{"formula": "the gas-phase reaction AlH2(NEtMe) → AlH(NEtMe) + H", "xc": "a collision-limit estimate on ωB97M(2)//PBE0-D3(BJ)", "remark": "not checked against measurements", "log10 of an upper bound on the high-pressure rate constant in s⁻¹ (200 °C)": -23.6, "log10 of an upper bound on the high-pressure rate constant in s⁻¹ (300 °C)": -16.6, "log10 of an upper bound on the high-pressure rate constant in s⁻¹ (400 °C)": -11.7}